| formula | system | theory | remark | surface energy σ (mean of both faces) [J/m^2] | relative energy ΔE referenced to monoclinic P21/c bulk [meV per cation] | bulk energy of the parent phase with respect to monoclinic P21/c bulk [meV per cation] | (E − E_bare)/N for N charge pairs placed on the film's surfaces [eV] | ionization energy shift with respect to the bare film (referenced to the bulk band edge, average of both faces) [eV] |
|---|---|---|---|---|---|---|---|---|
| a free-standing (101) film of 6 cation layers cut from polar orthorhombic (Pca21) ZrO2 | polar axis c, 1×2 cell, with 1 × (O²⁻ added on the positive face and O²⁻ taken off on the negative face) per 74 Å² cell | one-shot HSE06 on r2SCAN+rVV10 orbitals and geometries | not checked against measurements | 1.6 | 687.1 | 62.4 | -0.663 | 0.15 |